Crystal; Symmetry; System; Functional; Result
LuBrI₂; P2₁/m; -; HSE06 hybrid DFT; mean electron mass 0.81 electron masses
In₃N₂P; P3m1; uniaxially strained by +3% along [11-20]; DFT (PBEsol); volume 18.6 Å³ per atom
AgNO₃; R-3c; -; DD-RSH-CAM; calculated band gap 6.34 eV
GaAl₃Sb₄; Pmm2; -; r2SCAN+D4; volume 29.0 Å³ per atom